1. a free-standing (100) film of 6 cation layers cut from polar orthorhombic (Pca21) Hf0.5Zr0.5O2, polar axis c, Hf and Zr in alternate planes, 1×2 cell, bare, doped with 2 Dy for Hf and 1 O vacancy per 51 Å² cell, dopants in the second cation layer at the face with the lower vacuum level before doping: r²SCAN+rVV10 (remark: not checked against measurements; the doped film is only metastable) solution energy (taking up bixbyite Dy2O3 and giving off monoclinic HfO2) 0.528 eV per Dy, change on doping in the vacuum-level step (face with the higher vacuum level before doping minus face with the lower vacuum level before doping) 0.37 eV